formula, space group, system, theory, calculated band gap [eV], experiment
HgBaF2Cl2, R-3m, -, LDA, 2.28, -
Mg2CdZnO4, P3m1, -, WC, 0.88, -
Ta2O5, Cmmm, -, HSE06@PBE, 3.97, Ta2O5 (phase not stated): band gap 4.2 eV (300 K)
Zn5MgO6, Cm, +2.4% [100] uniaxial strain, HSE06@PBE, 2.76, -